Simulation summary

C2H5 adsorbed on Ru(0001) already carrying 2.9 PF3 adsorbates per square nanometre, 1.02 nm² cell; rev-vdW-DF2; shortest bond from adsorbate C to surface Ru: 2.17 Å; shortest bond from adsorbate H to surface Ru: 1.98 Å; longest C-H bond length within the adsorbate: 1.16 Å; C-C bond length within the adsorbate: 1.54 Å
CH3CH(CH2)CH3 adsorbed on the Al/Ru termination of RuAl(110); rev-vdW-DF2; shortest bond from adsorbate C to surface Ru: 2.23 Å; shortest bond from adsorbate C to surface Al: 2.38 Å; shortest bond from adsorbate H to surface Ru: 1.81 Å; longest C-H bond length within the adsorbate: 1.22 Å; longest C-C bond length within the adsorbate: 1.53 Å